First-principles data

compound  space group  system  functional  remark  result
Al2O3 (aluminum oxide)  -  Al knock-on, corundum phase, 190 atoms, 0 K, one run, recoil atom 6-fold coordinated by O, initial kinetic energy 42.8 eV, directed at ≈3° to [11-20] and 29° to the vector toward a coordinating atom, along a line passing 0.2 Å from the Al atom 4.8 Å in front  PBEsol on r2SCAN geometries  not checked against measurements  E_stored (relaxed defect configuration) 5.91 eV
AlN (aluminum nitride)  P63mc, #186  N knock-on, wurtzite, coordinated by 4 Al, 192-atom supercell at 0 K, recoil direction about 3° from [0001] and 69° from the direction to a bonded neighbor, impact parameter 0.2 Å with the Al atom 3.1 Å ahead  r2SCAN molecular dynamics  not checked against measurements  total formation energy of the relaxed defects left by a recoil of 74 eV 9.61 eV